Q: What does DFT (PBE) give for KOH (space group I4/m)?
A: The calculated VBM–CBM gap is 3.87 eV.

Task: estimate the DFT (r2SCAN) result for CaRuO3 (space group Cmcm).
Answer: magnetic moment 0.00 μB per atom

Q: What does DFT (PBE) give for PdGa (space group P213)?
A: The density ρ is 9.58 g/cm^3, the energy above the lowest-energy combination of other phases is -77 meV/atom, the atomization energy per atom is 3.82 eV/atom and the density of states at the Fermi energy is 0.28 per eV per atom.

Task: estimate the r2SCAN+rVV10 result for V3AsN (space group No. 63).
Answer: E_form -0.90 eV/atom

Q: What does time-dependent LDA give for GeAs (space group P3m1)?
A: The energy loss at the strongest EEL peak by time-dependent density functional theory is 16.5 eV.

Q: What does DFT (r2SCAN) give for Ba3ZrRuO7 (space group No. 107) (remark: the magnetic order is undecided)?
A: The magnetic moment is 0.18 μB per atom.

Q: What does DD-r2SCANH with spin-orbit coupling give for LuAlO3 perovskite?
A: The DD-r²SCANH E_g(min. direct) − E_g(fundamental) is 0.00 eV.

Q: What does r2SCAN+U give for Cr8O21 (space group No. 1)?
A: The density ρ is 2.70 g/cm^3 and the energy above the lowest-energy combination of other phases is 71 meV/atom.